Computed values

We ran r2SCAN+SOC on holes in Pb2O(SeO4) (C2/m) and found that its maximum PF/τ at 300 K is 8.9 ×10¹⁰ W/(m K² s), its maximum PF/τ at 600 K is 20 ×10¹⁰ W/(m K² s) and its maximum PF/τ at 900 K is 27 ×10¹⁰ W/(m K² s).

We ran r2SCAN on PdLa2BaO5 (P4/mbm) and found that its Fröhlich polaron coupling constant for holes is 6.08 and its effective longitudinal optical phonon frequency is 46 meV.

When holes in Sr4Ti5Si4O22 (C2/m) is calculated with HSE06+SOC (remark: The holes are so heavy that they may hop rather than move in bands, which the calculation assumes), the Seebeck coefficient at 300 K and a carrier concentration of 1e+18 cm⁻³ is 682 uV/K, the Seebeck coefficient at 300 K and a carrier concentration of 1e+19 cm⁻³ is 484 uV/K, the Seebeck coefficient at 300 K and a carrier concentration of 1e+20 cm⁻³ is 285 uV/K and the Seebeck coefficient at 300 K and a carrier concentration of 1e+21 cm⁻³ is 81 uV/K.

We ran r2SCAN+rVV10 on Na2S·5H2O (Cmcm) and found that its mean onsite force constant of the sodium atoms is 62 N/m, its mean onsite force constant of the oxygen atoms is 526 N/m, its mean onsite force constant of the hydrogen atoms is 251 N/m and its mean onsite force constant of the sulfur atoms is 73 N/m.

When tetragonal cesium hydrogen fluoride is calculated with r2SCAN, the rms atomic displacement of cesium per Cartesian direction at 0 K is 0.051 Å, the rms atomic displacement of hydrogen per Cartesian direction at 0 K is 0.130 Å and the rms atomic displacement of fluorine per Cartesian direction at 0 K is 0.086 Å.

We ran HSE06+SOC on mobile electrons in Zr3SiO8 (I-42m) and found that its maximum PF/τ at 300 K is 16 ×10¹⁰ W/(m K² s), its maximum PF/τ at 600 K is 31 ×10¹⁰ W/(m K² s) and its maximum PF/τ at 900 K is 36 ×10¹⁰ W/(m K² s).

We ran r2SCAN+rVV10 on Ba5Sb3F (I4/mcm) and found that its constant-volume specific heat (Cv, 298 K) is 0.205 J/g·K.

When Ag2WS4 (silver tetrathiotungstate) (P-42m) is calculated with r2SCAN+rVV10, the maximum phonon frequency is 447 cm-1, the average phonon frequency ⟨ω⟩ is 199 cm-1, the Debye temp. (from avg. phonon frequency) is 381 K, the width of the largest phonon bandgap is 127 cm-1, the zero-point vibrational energy (ZPVE) is 37.0 meV atom⁻¹ and the constant-volume specific heat (Cv, 298 K) is 0.298 J/g·K.

Experiment gives AgCl (Fm-3m) a cohesive energy of 533.3 kJ/mol (enthalpy of atomisation at 298.15 K) and a density of 5.57 g/cm³ (NaCl type). When rock-salt AgCl (Fm-3m) is calculated with r2SCAN, the hull distance is 0.0 meV atom⁻¹, the cohesive energy Ec is 2.73 eV atom⁻¹ and the density is 5.58 g/cm^3.

When NbMnBa2O6 (I4/mmm) is calculated with r2SCAN+U, the root mean square atomic displacement (Ba, ∥ c, 298 K) is 0.079 Å, the u_rms of Ba perpendicular to c at 298 K is 0.072 Å, the root mean square atomic displacement (Mn, ∥ c, 298 K) is 0.084 Å, the u_rms of Mn perpendicular to c at 298 K is 0.053 Å, the root mean square atomic displacement (Nb, ∥ c, 298 K) is 0.056 Å and the u_rms of Nb perpendicular to c at 298 K is 0.056 Å.

When Au2ZnO4 (I4_1/amd) (temperature: 600 K) is calculated with r2SCAN, the median speed of the phonons responsible for heat conduction along the easiest heat-flow direction is 2.0 km/s and the τ_median of heat carriers along the axis of largest κ is 5.7 ps.

We ran r2SCAN and r2SCAN+rVV10 on HgCdS2 (P-4m2) and found that its low-frequency dielectric constant is 15.